Simulation summary

With CCSD(T)//ωB97X-D3(BJ), we obtain for dissociative attachment (e + TiF → Ti⁻ + F, gas phase) (remark: not checked against measurements) a thermochemical threshold energy at 0 K of 5.80 eV.
Calculations on the reaction Mo(PhEt)2 → C16H19Mo* + H* (by C-H scission; Mo(PhEt)2 = bis(ethylbenzene)molybdenum) at a full inhibitor layer of trimethoxy(propyl)silane (bound by Si(nPr)(OMe)3 → SiC5H13O2* + CH2O* + ½ H2; 2.0 per nm²) on clean (110) surface of molybdenum (1.54 nm² of surface per supercell) with optB88-vdW//r2SCAN+rVV10 (remark: not checked against measurements; an unconfirmed saddle) yield a transition-state energy (relative to the separated reactants) of 0.45 eV, an activation barrier (from the adsorbed state) of 1.55 eV and a shift of the transition-state energy by the inhibitor (inhibited less uninhibited surface, each at its best site) of 3.31 eV.